EAM (force field) predicts that CoPd [P-6m2, no. 187] (uniaxially strained by +0.75% along [0001]) has a strain-induced change in total energy of 0.409 meV per atom and a σ_uniaxial (tensile > 0) of 1.327 GPa.